Calculated properties

Cr<sub>3</sub>Ir<sub>13</sub> in Amm2 was studied in DFT (r2SCAN), where its compression modulus equals 316 GPa.
Within DFT (r2SCAN), GaSbAl<sub>4</sub>N<sub>2</sub>P<sub>4</sub> in Cm is found to have a calculated E<sub>g</sub>^dir of 1.264 eV.
Within DFT (r2SCAN), Ga<sub>5</sub>AlAs<sub>2</sub>Sb<sub>4</sub> in C2 is found to have a formation energy of -0.30 eV/atom.
Pb<sub>2</sub>Sn<sub>2</sub>MgTe<sub>5</sub> in R3m was studied in hybrid DFT (HSE06), where its calculated E<sub>g</sub> equals 0.69 eV.
Within rVV10, Li<sub>2</sub>CdGe in Fm-3m is found to have a compression modulus of 39 GPa.
Within DFT (r2SCAN), Cs<sub>2</sub>CrBr<sub>6</sub> in Fm-3m is found to have an average DOS within approximately ±0.2 eV of the Fermi level of 1.615 states/eV per atom, a spin polarization near the Fermi level of 49.89 % and a largest single-site spin moment (m<sub>max</sub>) of 2.901 Bohr magnetons.
Within DFT (r2SCAN), Cd<sub>2</sub>SeO in P-4m2 is found to have a calculated E<sub>g</sub> of 0.44 eV.
Within PET-OMat-S (machine-learned potential), KMnBiCl6 in P312 is found to have a volume of 31.8 Å3/atom.
TiAgSi2 in P4/nmm was studied in hybrid DFT (HSE06), where its volume equals 15.2 Å3/atom.
Pt<sub>2</sub>AgAuGa<sub>4</sub> in Pm (under biaxial strain of +1% in the (010) plane) was studied in DFT (r2SCAN), where its volume equals 16.8 Å3/atom.
Within PET-OMat-S (machine-learned potential), SrPtAs2 in Cmcm is found to have a volume of 22.5 Å3/atom.
MoZn6 in Fm-3m was studied in DFT (LDA), where its volume equals 14.9 Å3/atom.
Within DFT (r2SCAN), CdHg<sub>3</sub>Zn<sub>4</sub>Se<sub>8</sub> in P3m1 ((10-10) biaxial strain, ε<sub>∥</sub> = +1.6%, ε<sub>⊥</sub> = 0) is found to have a mean NN distance of 2.550 Å, a shortest Hg nearest-neighbour distance of 2.661 Å and a maximum first-shell Hg–neighbour separation r<sub>max</sub> of 2.681 Å.
Mn4Ir2Co in R-3m was studied in PET-OMat-S (machine-learned potential), where its C<sub>44</sub> equals 35.93 GPa, its Poisson's ratio (Voigt–Reuss–Hill average) equals 0.349, its aggregate compressional wave velocity V<sub>P</sub> equals 4.302 km s⁻¹, its S-wave velocity of the polycrystalline material equals 2.071 km s⁻¹ and its elastic Debye temperature θ<sub>D</sub> equals 282.7 K.
Sc<sub>3</sub>GaO in Pm-3m was studied in hybrid DFT (HSE06), where its volume equals 16.3 Å3/atom.
Within DFT (r2SCAN), Na<sub>4</sub>K<sub>2</sub>I<sub>5</sub>Cl in C2/m is found to have a formation energy of -1.72 eV/atom.
TiCuNi<sub>3</sub>Al in Amm2 was studied in SOGGA, where its average DOS within approximately ±0.2 eV of the Fermi level equals 0.733 states/eV per atom.
Within BEEF-vdW, Ta<sub>2</sub>W<sub>7</sub> in P-3m1 is found to have an average DOS within approximately ±0.2 eV of the Fermi level of 0.344 states/eV per atom.
Ag<sub>2</sub>CdGeS<sub>3</sub>Te in P1 was studied in PET-OMAD-S (machine-learned potential), where its compression modulus equals 42 GPa.
VZnCd<sub>2</sub>Ga<sub>3</sub> in C2/m was studied in SevenNet-l3i5 (machine-learned potential), where its formation energy equals -0.02 eV/atom.
alpha-cristobalite GeO<sub>2</sub> (-2.4% strain applied along the [110] axis) was studied in hybrid DFT (HSE06), where its m<sub>e</sub>* equals 0.44 m0.
Rb<sub>2</sub>KNb<sub>3</sub>O<sub>9</sub> in P3m1 (P = 3 GPa) was studied in DFT (PBEsol), where its energy at which optical absorption first reaches 10 per micrometre equals 3.053 eV, its R(589 nm) equals 20.63 %, its refractive index at a wavelength of 589 nm equals 2.664, its k at 589 nm equals 0.000, its refractive index at a wavelength of 193 nm equals 1.515 and its k at 193 nm equals 0.266.
Within MACE-MPA-0 (machine-learned potential), Ba<sub>3</sub>P<sub>2</sub>O<sub>2</sub>S<sub>6</sub> in P-3m1 is found to have a G<sub>VRH</sub> of 10.58 GPa, an aggregate Young's modulus Y (VRH) of 28.74 GPa, a C<sub>11</sub> of 40.92 GPa, a C<sub>12</sub> of 29.26 GPa, a C<sub>13</sub> of 22.61 GPa and a C<sub>33</sub> of 81.80 GPa.
ordered SrSe<sub>0.8</sub>Te<sub>0.2</sub> in I4/m was studied in DFT (PBEsol), where its hole conductivity effective mass (directional harmonic mean) equals 0.404 m0.
Bi2GeO5 in Cmc21 (-3.6% uniaxial strain along [010], other dimensions held) was studied in DFT (r2SCAN), where its strain energy equals 9.211 meV/atom and its uniaxial stress (tension positive) equals -5.290 GPa.
SrNiO<sub>3</sub> in P6<sub>3</sub>mc was studied in DFT (PBEsol), where its ε(0) equals 19.0.
TaNbO<sub>5</sub> in Immm was studied in DFT (PBEsol), where its formation energy equals -2.83 eV/atom.
Within hybrid DFT (HSE06), Na2PbZn2S4 in C2/m is found to have an average of the 14 shortest interatomic distances from the Na site of 3.514 Å.
TaAs<sub>2</sub> in C2/m (under +2.25% shear between [010] and [001]) was studied in DFT (PBEsol), where its strain energy equals 3.020 meV/atom and its shear stress equals 2.431 GPa.
Within MN15-L, Na<sub>3</sub>Ag<sub>3</sub>Zn<sub>2</sub>NiO<sub>6</sub> in P31m is found to have a spin polarization near the Fermi level of -55.45 % and a largest single-site spin moment (m<sub>max</sub>) of 1.918 Bohr magnetons.
ordered MgTe<sub>0.2</sub>Se<sub>0.8</sub> in Immm was studied in MS2, where its calculated E<sub>g</sub> equals 1.26 eV.
Within DFT (PBEsol), MoPd<sub>5</sub> in Cmmm is found to have a volume of 14.6 Å3/atom.